{"compound": "Ba3MgTe4", "space_group": "Pm-3m", "method": "DFT-LDA", "volume [Å³/atom]": 37.6}
{"compound": "Al2Se5", "space_group": "I4/m", "system": "(001) plane strained biaxially by -0.5%", "method": "PBEsol+D3(BJ)-ATM", "frequency of the lowest Γ-point optical mode (negative values denote imaginary frequencies) [cm^-1]": 99.41, "direction-averaged optical dielectric constant": 11.49, "polarization-averaged long-wavelength refractive index": 3.390, "Δn (ne − no)": -0.927}
{"compound": "ZnAgCl3", "space_group": "P-31m", "method": "GW (G0W0@r2SCAN)", "theoretical lowest direct band-gap energy E_dir [eV]": 4.470}
{"compound": "AsRhTe", "space_group": "P213", "method": "DFT (PBEsol)", "compression modulus [GPa]": 138}